Relaxed structures from a DFT study of a free-standing (101) film of 6 cation layers cut from tetragonal (P42/nmc) HfO2; indexed on a 3.6 × 3.6 × 5.2 Å cell, with 2 H2O taken up on each face, doped with 2 Y for Hf and 1 O vacancy per 45 Å² cell

They can include metastable forms, forms that only their symmetry keeps from distorting, and reference structures, such as a clean host or a free molecule. Many lattices were held, and may come from another functional. Learned potentials proposed many of the starting structures, and made any amorphous part.

A film (8 H, 22 Hf, 51 O and 2 Y atoms), relaxed in r2SCAN+rVV10:
83
Lattice="7.1306 0 0 3.5653 6.2695 0 0 0 34.3" pbc="T T F"
H 1.771 1.505 7.001
H 5.001 0.425 7.321
O 5.676 0.941 7.772
O 2.143 1.851 7.814
H 6.945 0.068 8.041
H 1.868 3.26 8.227
O 4.13 5.877 8.537
O 8.88 4.097 8.812
O 5.19 3.451 9.131
O 7.182 6.23 9.261
Hf 1.764 0.979 9.629
Hf 5.153 1.388 9.681
Hf 6.968 4.241 9.707
O 7.179 2.072 9.812
Hf 3.539 4.411 9.917
O 3.262 2.309 10.355
O 5.297 5.436 10.734
O 9.423 5.939 10.739
O 7.549 4.023 11.603
O 5.307 2.008 11.908
O 1.521 1.436 12.054
O 3.572 4.253 12.092
Hf 3.357 2.245 12.573
Hf 8.834 5.377 12.614
O 3.53 0.116 12.765
Hf 5.115 5.665 12.765
Hf 7.02 2.44 12.851
O 6.847 0.261 13.391
O 8.885 3.507 13.666
O 5.782 3.978 13.739
O 3.96 2.055 14.568
O 1.73 0.074 14.881
O 7.105 2.288 15.018
O 8.619 5.758 15.016
Hf 6.897 0.29 15.57
Hf 5.228 3.38 15.609
Hf 8.659 3.698 15.692
Hf 3.429 0.502 15.825
O 3.511 4.435 15.761
O 6.828 4.559 16.333
O 5.328 1.525 16.666
O 2.165 2.022 16.716
O 0.4 0.112 17.542
O 8.822 4.334 17.837
O 3.502 0.337 17.995
O 5.07 3.773 17.975
Hf 6.888 4.611 18.518
Hf 1.647 1.432 18.615
Hf 5.055 1.723 18.691
Hf 3.409 4.786 18.772
O 7.032 2.452 18.98
O 3.267 2.621 19.29
O 5.714 0.004 19.594
O 5.275 5.836 19.631
O 7.454 4.523 20.474
O 5.149 2.076 20.92
O 3.459 4.62 20.934
O 1.621 1.787 20.971
Hf 8.803 5.825 21.535
Hf 3.329 2.684 21.588
Hf 6.986 2.794 21.608
Hf 5.084 5.953 21.667
O 3.455 0.42 22.207
O 6.915 0.641 22.158
O 5.611 4.137 22.416
O 8.678 3.942 22.475
O 3.458 2.716 23.634
O 7.093 2.559 23.819
O 9.036 5.937 23.99
O 5.013 6.07 24.031
Y 3.48 0.616 24.527
Hf 8.744 3.868 24.502
Y 5.248 3.857 24.58
Hf 6.991 0.778 24.71
O 7.151 4.751 25.374
O 1.722 1.962 25.636
O 5.157 1.801 25.679
O 3.267 4.274 25.747
H 3.221 5.022 26.388
H 5.422 1.582 26.583
H 1.835 2.173 26.567
O 6.963 0.357 26.766
H 0.627 0.404 27.299

A film (8 H, 22 Hf, 51 O and 2 Y atoms), relaxed in r2SCAN+rVV10:
83
Lattice="7.1306 0 0 3.5653 6.2695 0 0 0 34.4" pbc="T T F"
H 1.739 1.479 7.001
H 4.972 0.396 7.318
O 5.648 0.912 7.767
O 2.116 1.823 7.812
H 6.916 0.04 8.039
H 1.84 3.232 8.225
O 4.101 5.849 8.536
O 8.852 4.069 8.81
O 5.161 3.423 9.128
O 7.154 6.202 9.258
Hf 1.735 0.951 9.628
Hf 5.125 1.36 9.676
Hf 6.939 4.213 9.704
O 7.15 2.044 9.807
Hf 3.511 4.383 9.915
O 3.233 2.281 10.352
O 5.269 5.407 10.732
O 9.395 5.912 10.736
O 7.523 3.994 11.598
O 5.279 1.984 11.902
O 1.492 1.407 12.049
O 3.545 4.226 12.091
Hf 3.329 2.216 12.567
Hf 8.805 5.347 12.609
O 3.502 0.088 12.757
Hf 6.992 2.412 12.849
Hf 5.087 5.637 12.764
O 6.817 0.235 13.388
O 8.856 3.475 13.662
O 5.76 3.954 13.738
O 3.939 2.022 14.559
O 1.703 0.052 14.879
O 7.078 2.261 15.019
O 8.586 5.727 15.006
Hf 6.865 0.26 15.562
Hf 5.198 3.348 15.605
Hf 8.63 3.674 15.687
O 3.483 4.407 15.73
Hf 3.406 0.475 15.821
O 6.795 4.531 16.335
O 5.298 1.494 16.661
O 2.148 2.001 16.709
O 0.368 0.065 17.537
O 8.805 4.346 17.822
O 3.481 0.311 17.993
O 5.016 3.747 17.967
Hf 6.853 4.574 18.508
Hf 1.62 1.392 18.589
Hf 5.028 1.705 18.694
Hf 3.377 4.767 18.779
O 7.019 2.428 18.863
O 3.21 2.595 19.303
O 5.263 5.797 19.624
O 9.243 6.268 19.645
O 7.453 4.451 20.462
O 5.156 2.252 20.853
O 1.558 1.737 20.957
O 3.472 4.603 20.962
Hf 3.286 2.643 21.565
Hf 8.761 5.71 21.561
Hf 5.012 5.966 21.65
Hf 6.971 2.757 21.651
O 6.821 0.63 22.141
O 3.447 0.443 22.162
O 8.711 3.85 22.482
O 5.716 4.215 22.482
O 3.645 2.734 23.605
O 6.935 2.533 23.853
O 4.935 6.026 23.95
O 8.973 5.993 24.098
Hf 5.316 3.888 24.45
Y 3.433 0.62 24.509
Y 8.805 3.826 24.657
Hf 6.955 0.759 24.775
O 6.873 4.768 25.377
O 1.77 1.777 25.703
O 5.18 1.972 25.651
O 3.669 4.328 25.729
H 3.728 5.027 26.416
H 1.516 1.537 26.604
H 5.088 2.184 26.583
O 7.068 0.386 26.832
H 6.297 0.414 27.399

A film (8 H, 22 Hf, 51 O and 2 Y atoms), relaxed in r2SCAN+rVV10:
83
Lattice="7.1306 0 0 3.5653 6.2695 0 0 0 33.8" pbc="T T F"
H 1.878 1.452 6.996
H 5.106 0.366 7.313
O 5.781 0.884 7.762
O 2.251 1.797 7.81
H 7.049 0.013 8.034
H 1.974 3.205 8.221
O 4.234 5.822 8.531
O 8.985 4.043 8.805
O 5.293 3.395 9.122
O 7.286 6.175 9.255
Hf 1.868 0.923 9.623
Hf 5.258 1.332 9.671
Hf 7.071 4.185 9.698
O 7.282 2.017 9.8
Hf 3.643 4.356 9.91
O 3.365 2.255 10.347
O 5.402 5.377 10.726
O 9.53 5.886 10.733
O 7.657 3.965 11.592
O 5.412 1.96 11.897
O 1.622 1.377 12.037
O 3.677 4.199 12.087
Hf 3.459 2.187 12.557
Hf 8.937 5.318 12.606
O 3.634 0.061 12.743
Hf 7.125 2.384 12.841
Hf 5.219 5.609 12.756
O 6.949 0.209 13.382
O 8.989 3.442 13.654
O 5.896 3.927 13.731
O 4.072 1.991 14.552
O 1.839 0.037 14.866
O 7.212 2.233 15.015
O 8.715 5.698 14.991
Hf 6.997 0.228 15.551
Hf 5.33 3.313 15.592
Hf 8.769 3.643 15.68
O 3.619 4.381 15.696
Hf 3.537 0.45 15.814
O 6.924 4.507 16.319
O 5.437 1.451 16.651
O 2.289 1.981 16.718
O 0.53 0.021 17.521
O 8.945 4.357 17.798
O 5.135 3.705 17.932
O 3.617 0.287 18
Hf 6.974 4.539 18.468
Hf 1.746 1.334 18.598
Hf 5.154 1.681 18.676
O 7.148 2.408 18.837
Hf 3.514 4.736 18.78
O 3.329 2.58 19.293
O 5.878 0.005 19.636
O 5.411 5.72 19.627
O 7.619 4.42 20.407
O 5.275 2.22 20.834
O 1.651 1.659 20.891
O 3.608 4.577 20.986
Hf 3.381 2.578 21.528
Hf 8.873 5.66 21.515
Hf 7.097 2.731 21.588
Hf 5.175 5.897 21.679
O 3.576 0.447 22.069
O 6.953 0.61 22.224
O 8.819 3.754 22.381
O 5.917 4.165 22.482
O 3.603 2.747 23.593
O 8.978 5.743 23.726
O 7.366 2.46 23.881
O 5.169 6.096 23.989
Hf 8.874 3.77 24.446
Y 3.617 0.597 24.514
Hf 6.914 0.57 24.451
Y 5.465 3.742 24.588
O 5.381 1.607 25.435
O 7.32 4.686 25.386
O 3.413 4.714 25.564
O 2.311 2.18 25.897
H 2.969 2.54 26.501
H 3.38 5.018 26.477
H 1.192 1.441 26.568
O 7.516 0.824 26.661
H 6.723 1.375 26.804

A film (8 H, 22 Hf, 51 O and 2 Y atoms), relaxed in r2SCAN+rVV10:
83
Lattice="7.1306 0 0 3.5653 6.2695 0 0 0 34.7" pbc="T T F"
H 1.439 1.51 6.992
H 4.989 0.699 7.411
O 1.968 1.775 7.746
O 5.714 1.08 7.917
H 10.534 6.267 8.119
H 1.921 3.171 8.237
O 4.128 5.834 8.638
O 9.02 3.961 8.892
O 7.15 6.153 9.249
O 5.411 3.522 9.477
Hf 1.859 0.949 9.612
Hf 5.29 1.386 9.861
Hf 7.227 4.27 9.899
Hf 3.614 4.363 10.07
O 7.36 2.079 10.233
O 3.436 2.174 10.384
O 9.265 5.797 10.699
O 5.057 5.701 11.011
O 7.257 4.38 11.892
O 5.502 1.618 12.145
O 3.184 4.052 12.058
O 1.808 1.603 12.698
Hf 9.026 5.558 12.742
Hf 3.748 2.353 12.931
Hf 7.192 2.576 13.008
Hf 5.509 5.741 13.006
O 3.792 0.262 13.512
O 5.367 3.779 13.625
O 3.583 6.155 13.66
O 8.47 3.953 14.037
O 6.656 2.081 14.904
O 3.551 2.532 14.931
O 5.577 5.823 15.224
Hf 5.417 3.605 15.768
O 8.91 5.938 15.787
Hf 7.325 0.401 15.873
Hf 3.621 0.687 15.989
Hf 9.065 3.807 16.004
O 3.782 4.619 16.543
O 1.739 1.807 16.56
O 7.124 4.05 16.7
O 4.86 2.04 17.031
O 3.068 0.107 17.854
O 7.068 0.608 17.897
O 9.134 3.853 18.201
Hf 1.824 1.646 18.722
O 5.32 3.975 18.761
Hf 7.294 4.692 18.851
Hf 3.611 5.024 18.922
Hf 5.474 1.865 19.014
O 7.337 2.647 19.527
O 8.828 6.112 19.535
O 3.516 2.074 19.698
O 1.297 0.09 19.985
O 3.134 4.44 20.791
O 6.989 4.849 20.886
O 5.527 1.956 21.197
Hf 8.941 5.948 21.662
O 1.704 1.98 21.791
Hf 3.646 2.724 21.852
Hf 7.148 3.061 21.97
Hf 5.43 6.134 21.965
O 3.714 0.646 22.367
O 5.147 4.133 22.603
O 7.038 0.23 22.655
O 8.615 4.337 22.805
O 3.525 2.706 24.02
O 6.878 2.775 23.964
O 5.585 6.121 24.242
Hf 5.193 4.012 24.719
O 8.598 6.2 24.759
Y 7.052 0.716 24.87
Y 8.77 4.02 24.942
Hf 3.47 0.991 25.148
O 3.635 4.854 25.634
O 1.585 1.954 26.014
O 5.147 2.243 26.005
O 6.771 4.386 26.069
H 6.7 5.147 26.687
H 1.804 1.746 26.934
H 5.234 2.525 26.919
O 3.306 0.514 27.176
H 4.102 0.453 27.708

A film (8 H, 22 Hf, 51 O and 2 Y atoms), relaxed in r2SCAN+rVV10:
83
Lattice="7.1306 0 0 3.5653 6.2695 0 0 0 34" pbc="T T F"
H 1.524 1.594 6.988
H 4.959 0.631 7.255
O 5.63 1.11 7.75
O 1.948 1.96 7.766
H 6.887 0.201 8.005
H 8.884 3.359 8.165
O 4.062 6.011 8.508
O 8.797 4.192 8.766
O 5.17 3.572 9.113
O 3.534 0.104 9.2
Hf 1.7 1.119 9.618
Hf 5.082 1.501 9.665
Hf 6.915 4.403 9.682
Hf 3.469 4.525 9.862
O 7.105 2.185 9.996
O 3.225 2.43 10.279
O 9.31 6.001 10.65
O 5.218 5.587 10.691
O 7.377 4.266 11.605
O 5.188 1.863 11.948
O 3.498 4.352 11.989
O 1.584 1.538 12.057
Hf 3.328 2.413 12.611
Hf 8.804 5.574 12.598
Hf 6.983 2.521 12.704
Hf 5.109 5.699 12.736
O 3.461 0.196 13.135
O 6.912 0.311 13.311
O 8.789 3.709 13.562
O 5.566 3.895 13.576
O 3.605 2.345 14.644
O 7.07 2.345 14.782
O 8.763 5.851 15.017
O 5.21 5.961 14.985
Hf 3.442 0.505 15.592
Hf 6.957 0.472 15.597
Hf 5.247 3.61 15.597
Hf 8.752 3.636 15.618
O 3.452 4.473 16.17
O 6.996 4.492 16.249
O 5.279 1.734 16.458
O 1.778 1.765 16.467
O 3.515 0.341 17.63
O 7.071 0.345 17.673
O 8.801 3.827 17.936
O 5.223 3.851 17.949
Hf 5.226 1.521 18.517
Hf 1.663 1.582 18.52
Hf 3.436 4.717 18.512
Hf 7.016 4.746 18.574
O 3.453 2.436 19.152
O 7.005 2.467 19.158
O 8.787 5.908 19.329
O 5.381 5.991 19.369
O 3.502 4.589 20.575
O 5.224 1.709 20.742
O 7.096 4.531 20.807
O 1.647 1.891 20.861
Hf 3.486 2.662 21.329
Hf 6.904 2.577 21.406
Y 8.861 5.736 21.586
Y 5.264 5.829 21.567
O 7.003 0.649 22.315
O 5.143 3.621 22.409
O 3.505 0.724 22.559
O 2.383 3.699 22.74
O 7.203 2.818 23.612
O 5.094 5.822 24.016
O 9.021 5.801 24.178
Hf 7.063 0.883 24.383
Hf 5.407 3.811 24.394
Hf 3.508 0.453 24.614
Hf 8.843 3.765 24.572
O 5.053 1.887 24.76
O 1.96 1.791 25.136
O 7.048 4.68 25.29
O 3.61 4.04 25.581
H 3.563 4.935 26.01
O 6.847 0.311 26.403
H 5.103 0.503 26.836
O 4.118 0.639 26.859
H 0.399 0.609 27.012
H 4.025 1.593 26.987

A film (8 H, 22 Hf, 51 O and 2 Y atoms), relaxed in r2SCAN+rVV10:
83
Lattice="7.1306 0 0 3.5653 6.2695 0 0 0 34.1" pbc="T T F"
H 1.507 1.604 6.985
H 4.95 0.647 7.247
O 5.62 1.125 7.744
O 1.929 1.974 7.762
H 6.878 0.217 7.997
H 8.868 3.371 8.156
O 4.052 6.026 8.5
O 8.783 4.204 8.757
O 5.163 3.584 9.103
O 3.522 0.119 9.193
Hf 1.689 1.133 9.615
Hf 5.071 1.512 9.659
Hf 6.903 4.419 9.675
Hf 3.458 4.537 9.85
O 7.093 2.198 10.009
O 3.217 2.444 10.268
O 9.297 6.009 10.638
O 5.206 5.599 10.679
O 7.355 4.288 11.601
O 5.175 1.858 11.944
O 1.584 1.547 12.046
O 3.489 4.362 11.974
Hf 3.321 2.427 12.606
Hf 8.797 5.588 12.59
Hf 6.977 2.528 12.683
Hf 5.107 5.702 12.725
O 3.453 0.205 13.141
O 6.913 0.317 13.296
O 8.779 3.72 13.544
O 5.544 3.89 13.559
O 3.578 2.358 14.642
O 7.063 2.351 14.759
O 8.762 5.857 15
O 5.205 5.955 14.974
Hf 3.439 0.506 15.57
Hf 6.957 0.481 15.584
Hf 5.243 3.616 15.585
Hf 8.753 3.634 15.602
O 3.447 4.48 16.157
O 6.996 4.491 16.234
O 5.275 1.737 16.438
O 1.753 1.758 16.45
O 3.508 0.345 17.608
O 7.056 0.347 17.664
O 8.801 3.825 17.917
O 5.215 3.85 17.926
Hf 5.221 1.518 18.498
Hf 1.656 1.58 18.505
Hf 3.431 4.716 18.493
Hf 7.012 4.746 18.551
O 3.448 2.434 19.135
O 6.999 2.475 19.135
O 8.77 5.905 19.311
O 5.378 5.985 19.347
O 3.498 4.59 20.555
O 5.223 1.71 20.719
O 1.638 1.88 20.833
O 7.083 4.53 20.796
Hf 3.478 2.658 21.305
Hf 6.902 2.576 21.386
Y 8.852 5.735 21.566
Y 5.26 5.822 21.55
O 7 0.645 22.294
O 5.117 3.609 22.402
O 3.502 0.736 22.543
O 2.344 3.693 22.696
O 7.179 2.815 23.591
O 5.099 5.816 23.994
O 9.007 5.798 24.144
Hf 7.065 0.877 24.354
Hf 5.39 3.802 24.385
Hf 8.828 3.761 24.536
Hf 3.513 0.473 24.604
O 5.046 1.877 24.784
O 1.944 1.79 25.094
O 7.031 4.659 25.3
O 3.583 4.058 25.526
H 3.553 4.946 25.969
O 6.883 0.322 26.383
O 4.211 0.435 26.816
H 5.205 0.518 26.78
H 0.44 0.655 26.966
H 7.607 5.802 27.115

A film (8 H, 22 Hf, 51 O and 2 Y atoms), relaxed in r2SCAN+rVV10:
83
Lattice="7.1306 0 0 3.5653 6.2695 0 0 0 34.1" pbc="T T F"
H 1.566 1.591 7.007
H 5.037 0.658 7.232
O 5.706 1.127 7.738
O 1.998 1.969 7.775
H 6.977 0.21 7.995
H 8.948 3.355 8.163
O 4.144 6.029 8.51
O 8.871 4.189 8.77
O 5.269 3.58 9.109
O 3.606 0.116 9.194
Hf 1.782 1.136 9.639
Hf 5.167 1.503 9.652
Hf 6.999 4.423 9.691
Hf 3.551 4.528 9.852
O 7.178 2.192 10.062
O 3.332 2.435 10.265
O 9.381 5.995 10.625
O 5.285 5.598 10.68
O 7.417 4.312 11.625
O 1.706 1.549 12.044
O 5.264 1.769 11.975
O 3.562 4.352 11.968
Hf 3.439 2.425 12.623
Hf 8.904 5.627 12.592
Hf 7.069 2.506 12.679
Hf 5.229 5.675 12.725
O 3.535 0.189 13.199
O 7.059 0.303 13.291
O 8.855 3.704 13.518
O 5.6 3.85 13.529
O 3.709 2.342 14.659
O 7.059 2.325 14.769
O 5.307 5.871 15.004
O 8.886 5.924 14.966
Hf 8.88 3.607 15.523
Hf 3.533 0.466 15.597
Hf 7.097 0.455 15.63
Hf 5.343 3.606 15.596
O 3.492 4.485 16.102
O 7.17 4.518 16.138
O 1.83 1.717 16.315
O 5.327 1.702 16.57
O 0.19 0.287 17.763
O 3.372 0.307 17.759
O 8.919 3.698 17.835
O 5.319 4.16 17.764
Hf 1.799 1.67 18.415
Hf 7.161 4.609 18.449
Hf 3.505 4.615 18.497
Hf 5.328 1.397 18.618
O 7.069 2.507 18.939
O 3.646 2.545 19.02
O 8.861 5.723 19.289
O 6.589 4.711 20.341
O 1.835 1.239 20.453
O 3.837 4.915 20.469
O 5.389 1.527 20.691
Y 7.141 2.686 21.354
Y 3.558 2.497 21.481
Hf 9.172 5.83 21.511
Hf 5.397 5.752 21.721
O 8.962 3.871 21.966
O 3.755 0.123 22.222
O 7.218 0.511 22.265
O 5.221 3.773 22.444
O 2.975 2.115 23.57
O 7.273 2.685 23.553
O 9.224 5.688 23.856
O 5.341 5.905 23.948
Hf 8.977 3.637 24.308
Hf 5.588 3.749 24.436
Hf 3.817 0.396 24.482
Hf 7.184 0.825 24.479
O 5.351 1.759 24.869
O 7.252 4.647 25.109
O 3.708 3.929 25.359
O 8.351 2.162 25.691
H 3.632 4.782 25.933
H 1.966 1.696 26.174
O 10.579 6.172 26.305
O 3.252 0.813 26.387
H 3.877 1.352 26.879
H 0.272 0.285 27.093

A film (8 H, 22 Hf, 51 O and 2 Y atoms), relaxed in r2SCAN+rVV10:
83
Lattice="7.1306 0 0 3.5653 6.2695 0 0 0 34.1" pbc="T T F"
H 1.55 1.689 7.024
H 5.097 0.731 7.254
O 5.756 1.212 7.763
O 1.994 2.063 7.787
H 7 0.308 8.012
H 8.975 3.46 8.158
O 4.177 6.114 8.511
O 8.898 4.305 8.747
O 5.294 3.664 9.103
O 3.631 0.226 9.209
Hf 1.802 1.217 9.646
Hf 5.181 1.608 9.673
Hf 7.026 4.522 9.665
Hf 3.578 4.629 9.857
O 7.205 2.279 10.103
O 3.326 2.557 10.255
O 9.42 6.088 10.629
O 5.312 5.669 10.69
O 7.489 4.407 11.572
O 5.26 1.916 11.926
O 1.758 1.596 12.031
O 3.599 4.456 12.017
Hf 3.454 2.511 12.61
Hf 7.116 2.588 12.626
Hf 8.927 5.671 12.586
Hf 5.22 5.789 12.749
O 3.59 0.277 13.234
O 7.029 0.463 13.231
O 8.805 3.774 13.505
O 5.726 3.935 13.499
O 3.658 2.607 14.632
O 7.163 2.406 14.782
O 5.177 5.851 14.972
O 9.083 5.783 15.062
Hf 5.391 3.668 15.5
Hf 8.966 3.698 15.549
Y 3.585 0.508 15.613
Hf 7.126 0.592 15.698
O 7.12 4.507 16.345
O 1.838 1.782 16.437
O 3.645 4.388 16.425
O 5.383 1.784 16.508
O 7.342 0.378 17.865
O 8.917 3.782 17.888
O 3.321 0.348 18.109
O 5.364 3.985 18.296
Hf 1.844 1.739 18.461
Hf 3.508 4.698 18.556
Hf 7.21 4.651 18.616
Y 5.324 1.645 18.683
O 7.313 2.553 19.32
O 3.435 2.715 19.502
O 8.84 5.71 19.544
O 3.955 5.26 20.509
O 1.882 1.326 20.833
O 6.708 4.504 20.762
O 5.472 1.74 21.024
Hf 7.364 2.567 21.385
Hf 9.252 5.835 21.534
Hf 3.589 2.351 21.647
Hf 5.426 5.708 21.829
O 9.092 3.803 21.978
O 3.822 0.264 22.269
O 7.231 0.603 22.397
O 4.749 3.846 22.642
O 7.163 2.844 23.46
O 2.875 2.076 23.605
O 9.217 5.694 23.919
O 5.361 5.924 24.031
Hf 8.949 3.68 24.315
Hf 3.798 0.387 24.543
Hf 7.143 0.894 24.486
Hf 5.497 3.796 24.51
O 5.327 1.792 24.897
O 7.233 4.66 25.168
O 3.629 3.912 25.45
O 8.277 2.211 25.674
H 3.553 4.803 25.983
H 1.907 1.735 26.14
O 10.57 6.187 26.299
O 3.188 0.9 26.414
H 3.771 1.508 26.876
H 0.304 0.28 27.076

A film (8 H, 22 Hf, 51 O and 2 Y atoms), relaxed in r2SCAN+rVV10:
83
Lattice="7.1306 0 0 3.5653 6.2695 0 0 0 34.1" pbc="T T F"
H 1.727 1.686 7.014
H 5.046 0.57 7.286
O 5.713 1.091 7.743
O 2.152 2.016 7.808
H 6.956 0.249 8.018
H 9.012 3.412 8.206
O 4.147 6.05 8.516
O 8.891 4.272 8.769
O 5.207 3.615 9.081
O 3.635 0.135 9.263
Hf 1.777 1.13 9.628
Hf 5.176 1.557 9.653
Hf 6.981 4.401 9.676
O 7.199 2.243 9.793
Hf 3.547 4.588 9.872
O 3.269 2.499 10.298
O 5.328 5.56 10.715
O 9.431 6.087 10.728
O 7.565 4.201 11.579
O 5.31 2.174 11.822
O 1.573 1.529 11.97
O 3.579 4.419 12.095
Hf 3.37 2.41 12.486
Hf 8.869 5.457 12.629
Hf 7.03 2.569 12.821
Hf 5.105 5.786 12.758
O 3.547 0.269 13.065
O 6.85 0.465 13.311
O 8.901 3.537 13.611
O 5.882 4.108 13.695
O 4.056 2.361 14.405
O 1.627 0.029 14.851
O 8.804 5.709 14.863
O 7.139 2.399 15.064
Hf 3.516 0.58 15.355
Hf 6.896 0.393 15.589
Hf 5.323 3.472 15.635
Hf 8.709 3.722 15.707
O 3.545 4.517 16.135
O 6.953 4.773 16.265
O 5.187 1.483 16.424
O 2.385 1.948 16.438
O 7.269 0.388 17.615
O 5.324 3.692 17.796
O 8.774 3.978 17.865
O 3.58 0.278 18.409
Hf 3.552 4.683 18.42
Y 1.862 1.611 18.563
Y 5.36 1.495 18.671
Hf 6.943 4.603 18.652
O 7.165 2.584 19.359
O 3.55 2.948 19.616
O 5.052 5.464 19.686
O 9.449 5.719 19.733
O 7.144 4.61 20.861
O 1.859 1.542 20.974
O 5.421 1.725 21.118
Hf 7.288 2.581 21.396
Hf 5.464 5.793 21.637
Hf 8.962 5.83 21.634
Hf 3.583 2.457 21.702
O 7.208 0.345 22.24
O 9.219 3.886 22.177
O 3.663 0.362 22.321
O 4.919 3.96 22.466
O 7.211 2.743 23.449
O 3.03 2.208 23.723
O 9.103 5.793 23.976
O 5.329 6.026 24.11
Hf 8.952 3.72 24.36
Hf 5.474 3.837 24.442
Hf 7.126 0.865 24.461
Hf 3.744 0.465 24.657
O 5.332 1.874 24.932
O 7.178 4.646 25.133
O 3.643 4.065 25.421
O 8.284 2.209 25.673
H 3.562 4.938 25.993
H 1.87 1.77 26.204
O 6.9 0.012 26.335
O 3.212 0.887 26.546
H 7.345 0.411 27.085
H 3.827 1.39 27.086

A film (8 H, 22 Hf, 51 O and 2 Y atoms), relaxed in r2SCAN+rVV10:
83
Lattice="7.1306 0 0 3.5653 6.2695 0 0 0 34.1" pbc="T T F"
H 1.384 1.772 7.024
H 5.121 0.647 7.206
O 5.742 1.176 7.715
O 1.873 2.113 7.776
H 6.94 0.327 7.975
H 8.912 3.511 8.114
O 4.136 6.114 8.458
O 8.829 4.399 8.647
O 5.209 3.644 8.968
O 3.567 0.256 9.16
Hf 6.94 4.529 9.541
Hf 1.746 1.173 9.606
Hf 5.079 1.637 9.608
Hf 3.498 4.654 9.805
O 7.134 2.343 10.056
O 3.199 2.623 10.159
O 5.289 5.54 10.621
O 9.485 6.173 10.636
O 7.59 4.447 11.41
O 5.122 2.04 11.729
O 1.704 1.468 11.795
O 3.521 4.468 12.111
Hf 7.047 2.571 12.245
Hf 3.323 2.447 12.556
Hf 8.891 5.57 12.604
Hf 5.163 5.758 12.708
O 3.549 0.296 13.054
O 7.003 0.682 13.26
O 5.835 3.817 13.427
O 8.598 3.455 13.454
O 3.601 2.606 14.566
O 9.06 5.659 14.729
O 5.211 5.829 14.776
Y 3.617 0.451 15.439
Hf 5.318 3.692 15.472
Hf 9.015 3.67 15.573
Hf 7.113 0.351 15.661
O 7.142 4.359 15.868
O 5.626 1.748 16.008
O 1.58 1.726 16.233
O 3.623 4.563 16.209
O 3.554 0.318 17.605
O 7.114 0.301 17.68
O 8.893 3.982 17.682
O 5.386 3.845 17.799
Hf 1.825 1.493 18.43
Y 5.363 1.584 18.499
Hf 3.567 4.657 18.569
Hf 7.126 4.688 18.601
O 7.342 2.516 19.129
O 3.428 2.573 19.069
O 5.352 5.951 19.334
O 8.848 5.755 19.478
O 6.787 4.424 20.608
O 3.707 4.589 20.61
O 1.911 1.624 20.874
O 5.362 1.813 20.87
Hf 7.289 2.572 21.359
Hf 3.585 2.682 21.517
Hf 5.398 5.767 21.493
Hf 9.059 5.844 21.494
O 7.187 0.492 22.08
O 8.915 3.9 22.09
O 3.69 0.178 22.177
O 5.028 3.941 22.533
O 7.202 2.687 23.417
O 3.092 2.265 23.476
O 9.186 5.796 23.852
O 5.31 6.073 23.991
Hf 8.937 3.725 24.248
Hf 3.768 0.477 24.432
Hf 5.488 3.83 24.44
Hf 7.146 0.867 24.454
O 5.318 1.857 24.896
O 7.218 4.69 25.003
O 3.617 4.048 25.358
O 8.336 2.238 25.592
H 3.541 4.894 25.946
H 1.947 1.776 26.092
O 6.96 0.02 26.314
O 3.192 0.87 26.342
H 3.85 1.349 26.853
H 0.275 0.394 27.076

A film (8 H, 22 Hf, 51 O and 2 Y atoms), relaxed in r2SCAN+rVV10:
83
Lattice="7.1306 0 0 3.5653 6.2695 0 0 0 34" pbc="T T F"
H 1.442 1.798 7.011
H 5.186 0.712 7.187
O 5.81 1.232 7.701
O 1.921 2.151 7.763
H 7.016 0.372 7.954
H 8.97 3.547 8.087
O 4.211 6.159 8.433
O 8.895 4.434 8.622
O 5.279 3.69 8.959
O 3.627 0.308 9.133
Hf 7.007 4.585 9.516
Hf 1.802 1.225 9.601
Hf 5.15 1.677 9.593
Hf 3.568 4.699 9.776
O 7.194 2.385 10.072
O 3.269 2.66 10.148
O 5.352 5.609 10.611
O 9.537 6.211 10.575
O 7.649 4.5 11.374
O 5.19 2.046 11.746
O 1.765 1.52 11.814
O 3.593 4.515 12.046
Hf 7.104 2.634 12.272
Hf 3.384 2.514 12.513
Hf 8.955 5.617 12.547
Hf 5.2 5.804 12.711
O 3.602 0.339 13.146
O 7.01 0.655 13.195
O 8.726 3.573 13.382
O 5.937 3.974 13.359
O 3.661 2.583 14.511
O 9.028 5.68 14.68
O 5.254 6.026 14.836
Hf 3.639 0.479 15.32
O 7.345 2.4 15.381
Hf 9.006 3.576 15.51
Hf 7.009 0.416 15.627
Y 5.469 3.663 15.569
O 3.522 4.621 16.3
O 7.261 4.933 16.333
O 5.211 1.326 16.389
O 2.489 1.707 16.512
O 0.29 0.397 17.738
O 8.888 3.68 17.749
O 5.38 3.826 17.964
Hf 1.855 1.667 18.44
Hf 3.512 4.646 18.442
Hf 7.2 4.574 18.543
O 3.211 0.24 18.63
Y 5.281 1.542 18.598
O 7.283 2.502 19.248
O 3.474 2.775 19.443
O 8.944 5.579 19.403
O 4.045 5.301 20.342
O 6.729 4.443 20.684
O 1.887 1.375 20.811
O 5.472 1.664 20.909
Hf 7.352 2.535 21.313
Hf 9.275 5.789 21.418
Hf 3.613 2.327 21.573
Hf 5.463 5.702 21.716
O 9.121 3.793 21.917
O 3.851 0.22 22.167
O 7.231 0.537 22.308
O 4.794 3.825 22.523
O 7.192 2.791 23.379
O 2.93 2.056 23.528
O 9.23 5.667 23.864
O 5.387 5.904 23.931
Hf 8.972 3.65 24.23
Hf 7.162 0.852 24.404
Hf 5.516 3.765 24.407
Hf 3.822 0.354 24.463
O 5.352 1.766 24.815
O 7.244 4.618 25.075
O 3.656 3.893 25.355
O 8.312 2.173 25.584
H 3.585 4.779 25.896
H 1.938 1.704 26.057
O 10.607 6.16 26.225
O 3.222 0.85 26.337
H 3.815 1.436 26.816
H 0.369 0.247 26.989
